| Formula | Symmetry | System | Functional | Remark | Result |
|---|---|---|---|---|---|
| hexagonal germania | - | silicon–yttrium defect pair (Si<sub>Ge</sub>–Y<sub>Ge</sub>), charge 0, spin 1/2, about C1 symmetry, nucleus: O with 1 Ge at 1.70 Å and 1 Y at 2.08 Å, 2.87 Å from the atom with the most spin | r2SCAN on HSE06 geometries | a lower, rearranged state exists | ¹⁷O nuclear quadrupole coupling e²Qq/h -5.40 MHz; net unpaired spin inside the atomic Voronoi polyhedron 0.085 electrons |
| ionization of [Pt(C<sub>3</sub>H<sub>2</sub>O<sub>4</sub>)(H<sub>2</sub>O)<sub>2</sub>] in water to its conjugate base [Pt(C<sub>3</sub>H<sub>2</sub>O<sub>4</sub>)(OH)(H<sub>2</sub>O)]⁻ and H⁺ | - | ligand, in any protonation state: malonate | ωB97M-V/SMD//B3LYP-D4 with no outer waters and a literature proton hydration energy | this method missed its lab check; the method's mean absolute error on like measurements is 4.1 log units; a structure keeps a stray imaginary mode | acidity constant pK_a at 25 °C 3.2; standard reaction Gibbs energy at 25 °C 18.5 kJ/mol |
| SiCl<sub>3</sub>–H bond-breaking step SiHCl<sub>3</sub>* → SiCl<sub>3</sub>* + H* on Si-terminated t-MoSi<sub>2</sub>(112) with 1.8 C<sub>6</sub>H<sub>6</sub> nm⁻² preadsorbed | - | 1.65 nm² surface supercell | optB88-vdW//rev-vdW-DF2 | the same calculation in rev-vdW-DF2 missed its lab check on clean surfaces' barriers; any barrier to entering the layer is left out; only an estimate, as no saddle converged | E<sub>a</sub>,app (from the gas-phase reactant) -0.21 eV |
| reaction Ru(CH2CHCHCH2)(PhEt)* → Ru(PhEt)* + CH2CHCHCH2* on Ru(0001) precovered with 3.8 NH per nm² | - | 1.59 nm² cell, PhEt: ethylbenzene | rev-vdW-DF2 | the barrier may be far too high, as the path may not begin at the reactant's lowest pose; DFT didn't follow the whole path | d(Ru–C) at the transition state for the bond being cleaved 2.78 Å; magnitude of the imaginary vibrational wavenumber at the saddle point, slab kept rigid 39 cm⁻¹; net charge on the adsorbate at the saddle point (Bader partitioning) -0.66 e; zero-point vibrational energy correction to the forward reaction barrier -0.01 eV |
| post-reaction complex of the gas-phase protolysis AlH(CH<sub>3</sub>)<sub>2</sub> + H<sub>2</sub>O<sub>2</sub> → AlH(CH<sub>3</sub>)(OOH) + CH<sub>4</sub> | - | singlet state | PBE0-D3(BJ)//ωB97X-D3(BJ) | not checked against measurements | enthalpy change from the free reactants at 298 K -152.5 kJ/mol |
| hydroxylated monoclinic HfO2(-111), with 2.3 terminal OH and 2.3 bridging OH per nm² | - | O atom (in H2O2Zr; bonded to H and Zr) of the adsorbed product of the step O-H* + O-Zr(OH)3* → (O)2Zr(OH)2* + H2O (earlier: ZrCl4 binds at O-H and loses Cl as HCl, then H2O replaces the grafted group's Cl with OH, releasing HCl (three times)), coverage 0.76 per nm² | r2SCAN ΔSCF on r2SCAN+rVV10 geometries | its lab check passed, but had no case like this; the product may have lower forms | O 1s BE (vs. E<sub>vac</sub> of the adsorbate-free surface, one-point calibration to experiment) 537.01 eV; O 1s chemical shift referenced to the substrate's own O 1s line 1.80 eV; initial-state contribution to the O 1s core-level shift relative to the substrate peak 0.35 eV; final-state contribution to the O 1s core-level shift relative to the substrate peak 1.45 eV |
| wurtzite AlN | P63mc | Si on Al's site next to Ti on Al's site, charge -1, C1 symmetry, local vibrational mode: the only one, mainly a stretch of N-Si | DFT-r2SCAN | - | harmonic wavenumber 968 cm⁻¹; harmonic wavenumber for ²⁸Si → ³⁰Si isotopic substitution at the Si atom of the defect 961 cm⁻¹; ν̃_harm (¹⁴N → ¹⁵N at an N 1.68 Å from the defect Si) 945 cm⁻¹ |
| clean W(110) | - | band of the Mo-O stretch of O bonded to Mo and W (one mode per cell) at the reacting site after the step MoOCl4 → MoOCl3* + Cl*, 1.1 nm² supercell | rev-vdW-DF2 | the product may have lower forms | mean internuclear distance r of the bonds taking part in the stretch 1.960 Å |